Crystal & Case & Method & Remark & Result \\
\hline
dimerized Si(100) (2×1) fully covered by OH/H pairs, one per dimer, with the OH groups in line along one side of the row & C atom (in CH2O; bonded to 2 H and O, and to Si of the surface) of reacted HCHO (inserted into a surface Si-Si bond), adsorption density 0.85 nm⁻² & r²SCAN on r²SCAN+rVV10 geometries & the surface is metastable, as it has a lower form; other products may be lower & Bader charge of C (ground state) -0.10 e; Bader charge of C (with the core hole, counting its charge) -0.78 e; adsorbate's gain of Bader electrons with the core hole (which overstates the charge transfer) 0.37 \\
fluorinated monoclinic HfO2(001), with 7.6 bridging F per nm², then modified (added HF: 0.9 per nm²) & recoil ejection of OH from the surface, OH with 2 O-Hf bonds to the surface given 7.634 eV of translational energy straight out along the normal, its O starting 0.96 Å under the highest atom, single run in a 1.06 nm² cell at 0 K & r²SCAN molecular dynamics & - & magnetic moment within the OH's atomic spheres (at 5.96 fs) 0.00 μB; magnetic moment within the OH's atomic spheres (at 12.97 fs) 0.00 μB; magnetic moment within the OH's atomic spheres (at 21.56 fs) 0.00 μB; magnetic moment within the OH's atomic spheres (at 33.56 fs) 0.47 μB; magnetic moment within the OH's atomic spheres (at 46.82 fs) 0.58 μB; magnetic moment within the OH's atomic spheres (at 63.74 fs) 0.64 μB \\